Ag₃Al₅ [#10], neutral Al-on-Ag antisite (next to 5 Ag and 7 Al), Ag-rich case, periodic cell with 32 atoms; LDA (remark: doubtful: it includes the strain energy of another functional's geometry); formation energy 0.41 eV
MgVCo₂ [#123], neutral missing vanadium atom, 32-atom supercell, referenced to the pure elements; r²SCAN+rVV10 (remark: doubtful: it includes the strain energy of another functional's geometry); formation energy 4.00 eV
Pd₄PtNiGe₃ [#1], neutral Pt-on-Ge antisite (site 3 of 3), 27-atom supercell, referenced to the pure elements; r²SCAN+SOC (remark: doubtful: it includes the strain energy of another functional's geometry); formation energy 2.79 eV
InGa₅P₃As₃ [#156], neutral missing Ga atom (site 5 of 5), 36-atom supercell, referenced to the pure elements; r²SCAN (remark: doubtful); formation energy 3.78 eV
Ta₃Nb₂W₅ [#10], neutral missing Nb atom, 40-atom supercell, referenced to the pure elements; r²SCAN+SOC (remark: doubtful: it includes the strain energy of another functional's geometry); formation energy 3.70 eV
Hf₂Ti₃Rh [#166], neutral missing Rh atom, 24-atom supercell, referenced to the pure elements; r²SCAN; formation energy 3.94 eV
double perovskite Ba₂MgUO₆, neutral H interstitial defect, 40-atom supercell, referenced to the pure elements; PET-OMat-S+D3(BJ) (machine-learned potential); formation energy 0.31 eV
Zn₆S₄SeTe [#8], neutral Te-on-Zn antisite (site 4 of 6), 36-atom supercell, referenced to the pure elements; r²SCAN; formation energy 4.34 eV
AgS₂ [#9], neutral missing S atom (site 4 of 4), S-rich case, periodic cell with 36 atoms; PET-MAD-S 1.6 (machine-learned potential); formation energy 0.59 eV
Sc4Pd2AgIn [R-3m], neutral Sc vacancy (8-fold site), 32-atom cell, from the pure elements; PBEsol; formation energy 1.85 eV
ZrTi₂Sn₂S₁₀ [#156], neutral O interstitial defect, 45-atom supercell, referenced to the pure elements; optB88-vdW (remark: doubtful: it includes the strain energy of another functional's geometry); formation energy -1.26 eV
AuCu₄Sn [#216], neutral missing Au atom, 24-atom supercell, referenced to the pure elements; vdW-DF2 (remark: doubtful); formation energy 0.13 eV
TiWAl6 [C2/m], neutral Ti-on-Al antisite (next to 8 Al, 1 Ti and 3 W), 24-atom cell, from the pure elements; PET-OMat-S (machine-learned potential); formation energy 0.54 eV
Y2Ir4GeSi3 [P-4m2], neutral Si interstitial, 30-atom cell, from the pure elements; PET-MAD-S 1.6 (machine-learned potential); formation energy 2.03 eV
Ga₅AlNP₅ [#6], neutral P-on-Ga antisite (site 4 of 5), 24-atom supercell, referenced to the pure elements; r²SCAN; formation energy 2.76 eV
Ga3AlAs3Sb [R3m], neutral Sb-on-As antisite (site 2 of 6), 48-atom cell, from the pure elements; rev-vdW-DF2 (remark: doubtful: it includes the strain energy of another functional's geometry); formation energy 0.61 eV
Mg2ScZn9 [C2/m], neutral B interstitial, 36-atom cell, from the pure elements; TM (remark: doubtful: it includes the strain energy of another functional's geometry); formation energy 2.20 eV
Ru₃CoNi₂Al₆ [#38], neutral missing Al atom (next to 6 Al, 2 Co, 4 Ni and 2 Ru), 24-atom supercell, referenced to the pure elements; MS0 (remark: doubtful: it includes the strain energy of another functional's geometry); formation energy 4.14 eV
Zr₄GeP₂ [#11], neutral Zr-on-Ge antisite, 28-atom supercell, referenced to the pure elements; PBEsol; formation energy 3.57 eV
Hg₂Zn₂SeTe₃ [#6], neutral missing Zn atom (site 2 of 4), 32-atom supercell, referenced to the pure elements; SOGGA (remark: doubtful: it includes the strain energy of another functional's geometry); formation energy 1.93 eV
Hf₂GeSb [#194], neutral Sb-on-Ge antisite, 32-atom supercell, referenced to the pure elements; HSE06 (remark: doubtful: it includes the strain energy of another functional's geometry); formation energy 0.52 eV
YAg₇Al₅ [#5], neutral Ag-on-Al antisite (site 2 of 3), 26-atom supercell, referenced to the pure elements; HSE06 (remark: doubtful: it includes the strain energy of another functional's geometry); formation energy 0.38 eV
La₃Pt₂NiIn₃ [#157], neutral missing Pt atom, 27-atom supercell, referenced to the pure elements; rev-vdW-DF2 (remark: doubtful: it includes the strain energy of another functional's geometry); formation energy 2.42 eV
MgMnSn4 [Fmmm], neutral Mn interstitial, 24-atom cell, from the pure elements; r²SCAN+rVV10; formation energy 0.56 eV
Ti₃Ir [#225], neutral B interstitial defect, Ir-rich case, periodic cell with 32 atoms; rev-vdW-DF2 (remark: doubtful: it includes the strain energy of another functional's geometry); formation energy 0.54 eV
Ca2Sc2Sb2P [I4/mmm], neutral Ca vacancy, 35-atom cell, from the pure elements; MACE-MPA-0 (machine-learned potential); formation energy 2.01 eV
Cd₃Hg₃S₄Te₂ [#156], neutral missing Hg atom (site 3 of 3), 48-atom supercell, referenced to the pure elements; AM05 (remark: doubtful: it includes the strain energy of another functional's geometry); formation energy 1.04 eV
TiTaNbCo₉ [#99], neutral missing Co atom (next to 8 Co and 4 Nb), 48-atom supercell, referenced to the pure elements; PET-OMat-S (machine-learned potential); formation energy 1.66 eV
LaScNi4 [F-43m], neutral Sc-on-La antisite, 24-atom cell, from the pure elements; PET-OMat-S (machine-learned potential); formation energy -0.83 eV
LaYAl2 [Fm-3m], neutral Y-on-La antisite, 32-atom cell, from the pure elements; PET-MAD-S 1.6 (machine-learned potential); formation energy 0.03 eV
thorium(IV) nitride [#166], neutral missing Th atom (6-fold site), N-rich case, periodic cell with 28 atoms; MACE-MPA-0 (machine-learned potential); formation energy 4.43 eV
ScTiIrNi [F-43m], neutral Sc-on-Ir antisite, 32-atom cell, from the pure elements; PBEsol; formation energy 3.01 eV